crystal, space group, case, functional, remark, result, measured
tetragonal MgPt2Al, P4/mmm, +0.5% [001] uniaxial strain, HSE06, -, DOS within ~0.2 eV of EF 0.210 states/eV per atom; average band velocity magnitude at EF 9.751 10⁵ m/s, -
orthorhombic NiPtZn10, Imm2, -, PET-OMat-S (machine-learned potential), -, Voigt–Reuss–Hill shear modulus 40.92 GPa; polycrystalline Young's modulus (Hill) 108.8 GPa; polycrystalline Poisson's ratio ν (Hill average) 0.329; longitudinal acoustic velocity (polycrystalline average) 4.248 km s⁻¹; polycrystalline transverse sound velocity 2.144 km s⁻¹; Debye temperature derived from elastic moduli 296.2 K, -
double perovskite barium yttrium niobate, -, "biaxial ε∥ = +1.6%, (001) plane", PET-OMAD-S (machine-learned potential), -, strain energy Es 7.140 meV per atom; mean biaxial stress (tension positive) 4.639 GPa, -
monoclinic Sr2ZnN2O8, C2/m, -, HSE06, -, average of the 4 shortest interatomic distances from the Zn site 1.998 Å, -
tetragonal Pb2CdSSe2, I4mm, "biaxial ε∥ = -0.8%, (001) plane", r2SCAN, -, relative change in the (001) interplanar spacing 0.320 %, -
orthorhombic CuNiO2, Pmmm, "uniaxially strained by +1% along [010], zero transverse strain", HISS, -, calculated band gap 0.00 eV, CuNiO2 (phase not stated): band gap = 2.4 eV (sol-gel film on p-Si)
monoclinic Ir3AgCu4, Cm, -, SevenNet-0 (machine-learned potential), -, atomic volume 13.8 Å3/atom, -
tetragonal Nb4Mn, I4/m, -, PBEsol, -, atomic volume 16.1 Å3/atom, -
KAg3ZnC6N6, P312, -, evGW0@r²SCAN, -, calculated band gap 5.12 eV, -
rhombohedral ordered GeS0.25Te0.75, R3m, "biaxial ε∥ = +1%, (0001) plane", r2SCAN, -, atomic volume 26.7 Å3/atom, -
orthorhombic Pt3RuNi4, Pmm2, -, r2SCAN, doubtful, Voigt–Reuss–Hill shear modulus 92.95 GPa; polycrystalline Young's modulus (Hill) 245.5 GPa; polycrystalline Poisson's ratio ν (Hill average) 0.321; longitudinal acoustic velocity (polycrystalline average) 4.881 km s⁻¹; polycrystalline transverse sound velocity 2.507 km s⁻¹; Debye temperature derived from elastic moduli 356.2 K, -
orthorhombic HfZr3CN2, Imm2, -, PBEsol, -, atomic volume 13.7 Å3/atom, -
LaSeH, P-6m2, -, PBEsol, -, atomic volume 19.1 Å3/atom, -
rhombohedral Ba2LaBiO6, R-3, -, MACE-MPA-0+D3(BJ) (machine-learned potential), -, minimum optical phonon frequency ω_min at the Γ point (imaginary modes negative) 35.73 1/cm, -
TiPtGe, P4/nmm, +2.25% biaxial strain in the (001) plane, WC, -, DOS within ~0.2 eV of EF 0.415 states/eV per atom, -
Ca2CrN3, P-1, -, HSE06, -, E_f -0.85 eV atom⁻¹, -
trigonal HfZrSnTe6, P3m1, "biaxial ε∥ = +0.8%, (11-20) plane", r²SCAN+rVV10, -, calculated band gap 0.00 eV, -
hexagonal NaPuCO5, P63/mmc, -, MACE-MPA-0 (machine-learned potential), -, compression modulus 38 GPa, -
rhombohedral HgGeO3, R-3c, -, MACE-MPA-0 (machine-learned potential), -, minimum optical phonon frequency ω_min at the Γ point (imaginary modes negative) 59.79 1/cm, -
trigonal AlB5N6, P3m1, -, vdW-DF-C09, -, calculated smallest direct gap 4.749 eV, -
tetragonal ordered CuIn0.5Ga0.5S2, I-42m, -, r2SCAN, -, unit-cell parameter a 5.426 Å; cell parameter along the c axis 10.78 Å; mass per unit volume 4.603 g/cm³; mean distance to the closest neighbouring atom 2.324 Å, -
trigonal PtCo4Pd, P3m1, -, PET-OMat-S (machine-learned potential), -, c44 55.69 GPa; polycrystalline Poisson's ratio ν (Hill average) 0.323; longitudinal acoustic velocity (polycrystalline average) 5.062 km s⁻¹; polycrystalline transverse sound velocity 2.589 km s⁻¹; Debye temperature derived from elastic moduli 370.4 K, -
rhombohedral CoAg, R-3m, -, PBEsol, -, atomic volume 13.7 Å3/atom, -
orthorhombic SrSnOSe2, P212121, -, CAM-B3LYP, -, calculated smallest direct gap 5.249 eV, -
orthorhombic indium monoantimonide (InSb), Cmcm, "biaxial ε∥ = -1%, (100) plane", LDA, -, DOS within ~0.4 eV of EF 0.385 states/eV per atom; strain energy Es 2.066 meV per atom; mean biaxial stress (tension positive) -1.321 GPa, -
tetragonal HfFe2B2, I4/mmm, "biaxial ε∥ = -0.75%, (001) plane", PBEsol, -, relative change in the (001) interplanar spacing 0.568 %, -
orthorhombic ordered Sn0.6Ge0.4, Imm2, -0.5% [001] uniaxial strain, r2SCAN, -, maximum first-shell Sn–neighbour separation r_max 2.825 Å; average transverse strain 0.150 %, -
monoclinic Nb6Cr, C2/m, "biaxial ε∥ = +2%, (010) plane", r2SCAN, -, DOS within ~0.2 eV of EF 1.203 states/eV per atom; strain energy Es 8.169 meV per atom; mean biaxial stress (tension positive) 3.910 GPa, -
cubic Ni6NAsBi2, Fm-3m, -, vdW-DF-C09, -, DOS within ~0.2 eV of EF 0.474 states/eV per atom, -
trigonal ordered ZrSe0.5S0.5, P-3m1, -, SOGGA, -, DOS within ~0.4 eV of EF 0.417 states/eV per atom, -
Ag13In3, Amm2, -1% uniaxial strain along [100], BEEF-vdW, -, DOS within ~0.4 eV of EF 0.305 states/eV per atom; strain energy Es 0.137 meV per atom; uniaxial stress (tension positive) -0.253 GPa, -
trigonal ZrMo2CrN4, P3m1, -, r2SCAN, -, atomic volume 10.3 Å3/atom, -